Simulation summary

Nb at the Σ9 (221)[1-10] symmetric tilt grain boundary in bcc Mo, one solute atom per 0.89 nm² by DFT-PBEsol (remark: the same calculation in r2SCAN missed its lab check) -> min E$_{seg}$ vs. substitutional solute in bulk Mo (E$_{seg}$ < 0: segregation favored) -0.44 eV